DFT results

1. a-InZnO (In:Zn = 5:1), O atom (bonded to 3 In and 1 Zn at 2.01 to 2.27 Å), defect-free, quenched sample 1: LAK on r2SCAN geometries (remark: such values missed their lab check; a learned potential made the glass) ¹⁷O QCC (C_Q) -2.41 MHz
2. amorphous In2O3, O atom (bonded to 4 In at 2.10 to 2.23 Å) (the lower in coupling of 2 such), defect-free, quenched sample 2: LAK on r2SCAN geometries (remark: such values missed their lab check; a learned potential made the glass) ¹⁷O QCC (C_Q) -2.74 MHz
3. amorphous In-Ga-Zn oxide (In:Ga:Zn = 2:1:1), O atom (bonded to 3 In and 1 Ga at 1.92 to 2.42 Å), defect-free, quenched sample 2: r2SCAN (remark: such values missed their lab check; a learned potential made the glass) ¹⁷O QCC (C_Q) 1.36 MHz, EFG tensor asymmetry 0.85
4. amorphous In-Ga-Zn oxide (In:Ga:Zn = 5:1:6), O atom (bonded to 3 In; 3.25 Å from the defect) at interstitial H (charge -1; as H on metal; nearest metals Zn at 1.7 Å, Zn at 1.7 Å, Ga at 2.8 Å, Zn at 3.0 Å and In at 3.1 Å): LAK on r2SCAN geometries (remark: such values missed their lab check; a learned potential made the glass; usually not the lowest form at this charge) ¹⁷O QCC (C_Q) 4.62 MHz
5. amorphous InGaZnO₄ (a-InGaZnO₄), O atom (bonded to 3 In and 1 Zn; 3.93 Å from the defect) at an O vacancy holding two H (charge +2; as one H on metal and a hydroxyl; the missing O was bonded to 2 Ga and 1 Zn; nearest metals Ga at 1.8 Å, Ga at 1.9 Å, Zn at 2.5 Å, Zn at 3.9 Å and Ga at 3.9 Å): r2SCAN (remark: such values missed their lab check; a learned potential made the glass) ¹⁷O QCC (C_Q) -2.36 MHz, EFG tensor asymmetry 0.42
6. amorphous Ga₂O₃ (a-Ga₂O₃), O atom (bonded to 3 Ga; 3.81 Å from the defect) at an O vacancy (charge +2; the missing O was bonded to 3 Ga; nearest metals Ga at 1.9 Å, Ga at 2.1 Å, Ga at 2.3 Å, Ga at 3.0 Å and Ga at 3.1 Å): r2SCAN (remark: such values missed their lab check; a learned potential made the glass; includes a lasting rearrangement of the glass) ¹⁷O QCC (C_Q) 5.31 MHz, EFG tensor asymmetry 0.67
7. a-GaZnO (Ga:Zn = 1:2), O atom (bonded to 1 Ga and 2 Zn; 3.42 Å from the defect) at interstitial H (charge +1; as a hydroxyl; nearest metals Zn at 2.5 Å, Zn at 2.7 Å, Zn at 2.8 Å, Ga at 2.8 Å and Ga at 3.1 Å): LAK on r2SCAN geometries (remark: such values missed their lab check; a learned potential made the glass; includes a lasting rearrangement of the glass) ¹⁷O QCC (C_Q) 4.78 MHz
8. amorphous In-Ga-Zn-O (In:Ga:Zn = 1:3:2), O atom (bonded to 1 In and 3 Zn at 1.97 to 2.09 Å), defect-free, quenched sample 4: r2SCAN (remark: such values missed their lab check; a learned potential made the glass) ¹⁷O QCC (C_Q) -2.39 MHz, EFG tensor asymmetry 0.52
9. amorphous In-Ga-Zn-O (In:Ga:Zn = 1:2:1), O atom (bonded to 2 In and 1 Ga; 2.70 Å from the defect) at interstitial H (charge -1; as a hydroxyl; nearest metals Ga at 2.5 Å, Ga at 2.6 Å, Ga at 2.6 Å, Ga at 2.6 Å and In at 2.6 Å): r2SCAN (remark: such values missed their lab check; a learned potential made the glass; metals trap two of the electrons, and in HSE06 such forms are almost never as stable as charge +1) ¹⁷O QCC (C_Q) 4.03 MHz, EFG tensor asymmetry 0.58
10. amorphous In-Ga-Zn-O (In:Ga:Zn = 3:1:2), O atom (bonded to 1 In and 2 Ga; 2.71 Å from the defect) at interstitial H (charge +1; as a hydroxyl; nearest metals Zn at 2.5 Å, Ga at 2.5 Å, In at 2.6 Å, In at 2.8 Å and In at 2.9 Å): LAK on r2SCAN geometries (remark: such values missed their lab check; a learned potential made the glass) ¹⁷O QCC (C_Q) 4.99 MHz
11. a-InZnO (In:Zn = 1:3), O atom (bonded to 2 In and 2 Zn; 3.77 Å from the defect) at an O vacancy (charge +2; the missing O was bonded to 1 In and 3 Zn; nearest metals Zn at 1.9 Å, In at 2.6 Å, Zn at 2.7 Å, Zn at 2.7 Å and Zn at 3.1 Å): LAK on r2SCAN geometries (remark: such values missed their lab check; a learned potential made the glass) ¹⁷O QCC (C_Q) 2.07 MHz
12. a-GaZnO (Ga:Zn = 1:1), O atom (bonded to 1 Ga and 2 Zn; 3.50 Å from the defect) at an O vacancy (charge +2; the missing O was bonded to 1 Ga and 3 Zn; nearest metals Ga at 2.1 Å, Zn at 2.2 Å, Zn at 2.2 Å, Zn at 2.2 Å and Ga at 3.0 Å): r2SCAN (remark: such values missed their lab check; a learned potential made the glass; includes a lasting rearrangement of the glass; the sign means little, as η is near 1) ¹⁷O QCC (C_Q) 5.50 MHz, EFG tensor asymmetry 0.95
13. amorphous In-Ga-Zn-O (In:Ga:Zn = 5:1:3), O atom (bonded to 2 In and 1 Ga; 2.73 Å from the defect) at interstitial H (charge -1; as H on metal; nearest metals Zn at 1.7 Å, In at 1.8 Å, Zn at 2.6 Å, Zn at 3.1 Å and Ga at 3.2 Å): r2SCAN (remark: such values missed their lab check; a learned potential made the glass; usually not the lowest form at this charge) ¹⁷O QCC (C_Q) 4.73 MHz, EFG tensor asymmetry 0.60
14. amorphous In-Ga-Zn oxide (In:Ga:Zn = 3:1:1), O atom (bonded to 2 In, 1 Ga and 1 Zn at 1.91 to 2.24 Å) (the lower in coupling of 2 such), defect-free, quenched sample 1: r2SCAN with semicore states (remark: such values missed their lab check; a learned potential made the glass; the sign means little, as η is near 1) ¹⁷O QCC (C_Q) -1.91 MHz
15. amorphous In-Ga-Zn-O (In:Ga:Zn = 2:2:1), O atom (bonded to 4 In at 2.11 to 2.28 Å), defect-free, quenched sample 7: r2SCAN (remark: such values missed their lab check; a learned potential made the glass; the sign means little, as η is near 1) ¹⁷O QCC (C_Q) 2.02 MHz, EFG tensor asymmetry 0.94
16. a-InGaO (In:Ga = 3:1), O atom (of a hydroxyl; neighbours Ga at 1.91 Å (which has 5 O), Ga at 1.95 Å (5 O); H at 0.978 Å; 0.98 Å from the defect) at interstitial H (charge +1; as a hydroxyl; nearest metals Ga at 2.4 Å, In at 2.5 Å, Ga at 2.5 Å, In at 2.6 Å and In at 3.3 Å): r2SCAN (remark: such values missed their lab check; a learned potential made the glass; the sign means little, as η is near 1) ¹⁷O QCC (C_Q) 6.68 MHz, EFG tensor asymmetry 0.79
17. amorphous In-Ga-Zn-O (In:Ga:Zn = 2:1:2), O atom (bonded to 2 In and 2 Ga; 2.71 Å from the defect) at an O vacancy (charge 0; the missing O was bonded to 1 In and 2 Ga; nearest metals Ga at 1.2 Å, In at 1.9 Å, Ga at 2.1 Å, Ga at 3.3 Å and Zn at 3.4 Å): r2SCAN (remark: such values missed their lab check; a learned potential made the glass; it may ionize in a larger cell) ¹⁷O QCC (C_Q) -2.99 MHz, EFG tensor asymmetry 0.79
18. amorphous In-Ga-Zn oxide (In:Ga:Zn = 4:2:3), O atom (bonded to 3 In and 1 Zn; 3.67 Å from the defect) at an O vacancy (charge +2; the missing O was bonded to 1 In, 1 Ga and 1 Zn; nearest metals Zn at 2.0 Å, Ga at 2.5 Å, In at 2.5 Å, Zn at 3.2 Å and Ga at 3.6 Å): LAK on r2SCAN geometries (remark: such values missed their lab check; a learned potential made the glass) ¹⁷O QCC (C_Q) 1.29 MHz
19. amorphous In-Ga-Zn-O (In:Ga:Zn = 3:2:1), O atom (bonded to 3 Ga at 1.88 to 1.93 Å), defect-free, quenched sample 1: HSE06 on r2SCAN geometries (remark: such values missed their lab check; a learned potential made the glass) ¹⁷O QCC (C_Q) 5.56 MHz
20. amorphous In-Ga oxide (In:Ga = 2:1), O atom (bonded to 4 In; 3.31 Å from the defect) at an O vacancy (charge +2; the missing O was bonded to 2 In and 1 Ga; nearest metals Ga at 1.8 Å, In at 2.5 Å, In at 2.6 Å, In at 2.9 Å and In at 3.4 Å): r2SCAN (remark: such values missed their lab check; a learned potential made the glass; includes a lasting rearrangement of the glass) ¹⁷O QCC (C_Q) 1.85 MHz, EFG tensor asymmetry 0.83
21. amorphous In-Zn oxide (In:Zn = 1:5), O atom (bonded to 4 Zn at 1.94 to 2.14 Å), defect-free, quenched sample 1: r2SCAN (remark: such values missed their lab check; a learned potential made the glass) ¹⁷O QCC (C_Q) -2.06 MHz, EFG tensor asymmetry 0.64
22. a-InGaO (In:Ga = 1:5), O atom (bonded to 2 In and 2 Ga at 1.96 to 2.24 Å), defect-free, quenched sample 2: LAK on r2SCAN geometries (remark: such values missed their lab check; a learned potential made the glass) ¹⁷O QCC (C_Q) -2.85 MHz
23. a-GaZnO (Ga:Zn = 2:1), O atom (bonded to 3 Ga; 2.90 Å from the defect) at an O vacancy holding one H (charge -1; as H on metal; the missing O was bonded to 3 Ga; nearest metals Ga at 1.9 Å, Ga at 1.9 Å, Ga at 2.3 Å, Zn at 3.2 Å and Ga at 3.3 Å): LAK on r2SCAN geometries (remark: such values missed their lab check; a learned potential made the glass; metals trap two of the electrons, and in HSE06 such forms are almost never as stable as charge +1) ¹⁷O QCC (C_Q) 5.11 MHz
24. a-GaZnO (Ga:Zn = 5:1), O atom (bonded to 3 Ga; 3.29 Å from the defect) at an O vacancy holding one H (charge -1; as H on metal; the missing O was bonded to 2 Ga and 1 Zn; nearest metals Ga at 1.2 Å, Ga at 1.8 Å, Zn at 2.5 Å, Ga at 3.3 Å and Ga at 3.3 Å): LAK on r2SCAN geometries (remark: such values missed their lab check; a learned potential made the glass; metals trap two of the electrons, and in HSE06 such forms are almost never as stable as charge +1) ¹⁷O QCC (C_Q) 4.77 MHz
25. amorphous In-Ga-Zn oxide (In:Ga:Zn = 4:1:1), O atom (bonded to 1 In, 2 Ga and 1 Zn; 2.67 Å from the defect) at an O vacancy holding two H (charge 0; as two H on metals; the missing O was bonded to 3 In and 1 Zn; nearest metals In at 2.1 Å, In at 2.1 Å, In at 2.1 Å, In at 3.3 Å and In at 3.8 Å): LAK on r2SCAN geometries (remark: such values missed their lab check; a learned potential made the glass; includes a lasting rearrangement of the glass) ¹⁷O QCC (C_Q) 2.80 MHz